With RPBE, we obtain for P diffusion along the coincidence interface of Cu(111) with β-Si3N4(0001) (matched at 9:1 surface cells, rotated by 0°, Si3N4 strained by -0.3% and -0.3%) (remark: the same calculation in r2SCAN missed its lab check; an idealized interface) an energy of the substitutional P above the most stable state of P there of 0.00 eV, an energy of the pair of substitutional P and a vacancy on Cu sites above the most stable state of P there of 0.42 eV and an energy of the P interstitial or interstitialcy above the most stable state of P there of 0.07 eV.